## HfTiVN3 (space group I4mm, #107), +1% biaxial strain in the (001) plane, other dimensions held
DFT-PBEsol results
average DOS within approximately ±0.2 eV of the Fermi level: 0.538 states/eV per atom
E(ε) − E(0): 4.498 meV per atom
mean in-plane stress σ∥ (positive = tensile): 7.355 GPa